Computed values

r2SCAN ΔSCF on r2SCAN+rVV10 geometries predicts that a surface Mo atom (bonded to 10 Mo, and to N and Al of the adsorbate; 0.1 Å above the adsorbate-free surface's top heavy atom; one of 3 alike) beside intact adsorbed Al(NMe2)3 on clean Mo(110) (coverage 0.89 per nm²) (remark: its lab check passed, but had no case like this) has a BE(Mo 3d5/2) relative to the Fermi edge with single-line experimental calibration of 227.81 eV, a Mo 3d5/2 binding energy shift relative to the substrate peak of -0.09 eV, an initial-state part of BE(Mo 3d5/2) − BE(substrate Mo 3d5/2) of 0.04 eV and a final-state component of the Mo 3d5/2 CLS (referenced to the substrate line) of -0.13 eV.